Calculated properties

## SV⁰ defect in cubic SiC at a strain of (−1, 0, +1)%
VASP (PBE) results
spin-Hamiltonian parameter D: 1670 MHz
transverse ZFS E: 27.0 MHz

## NV⁻ in 3C-SiC
VASP (PBE) results
spin-Hamiltonian parameter D: 1680 MHz
transverse ZFS E: 2.22 MHz
contact hyperfine parameter a for ¹³C on site C1: 41.5 MHz
¹³C hyperfine dipole–dipole term b at the C1 position: 22.0 MHz

## −1 charge state of NV in diamond at a lattice strain of (+1.25, +1.25, 0)%
PBE spin-spin tensor results
spin-Hamiltonian parameter D: 2813 MHz